Computed values

Task: estimate the r²SCAN+rVV10 result for lone cadmium atom on a free-standing one-layer InSe membrane with one missing Se atom in the top face (at the site where it settles coming from above) (remark: this method missed its lab check).
Answer: out-of-plane position relative to the sheet centre plane 4.76 Å

Task: estimate the r²SCAN+rVV10 result for Cd single atom on defective free-standing 1H-MoSe2 monolayer with a four-atom vacancy (1 Mo + 3 neighbouring Se) cut from the upper side (TS for passing through the sheet).
Answer: out-of-plane position relative to the sheet centre plane -0.46 Å, QTAIM charge of Cd 0.49 e, Hirshfeld spin moment of Cd 0.00 μ_B, total magnetic moment 0.0 μ_B, nearest-neighbour Cd–Se distance 2.53 Å and nearest-neighbour Cd–Mo distance 3.04 Å